Compound, Space group, System, Theory, Result
zinc-blende mercuric telluride, -, "copper replacing mercury, 1-in-16 replacement", DFT-PBEsol, "a-axis lattice constant 6.470 Å; doped-site bond distance d_avg, averaged over the 4 nearest neighbours 2.558 Å; relative change in volume per atom -2.529 %"
SnPt2S3Se3, Cm, -, PBE+D3(BJ), calculated E_gap 0.15 eV
rhombohedral ordered Hf0.8Ti0.2C, "R-3m, No. 166", -, DFT-PBEsol, formation energy -0.96 eV per atom
rhombohedral LuBiAl2O6, "R3, No. 146", "scandium replacing bismuth, 1-in-4 replacement", DFT-PBE, calculated widest gap in the density of states around EF 3.346 eV; calculated E_gap (HOMO-LUMO) 3.346 eV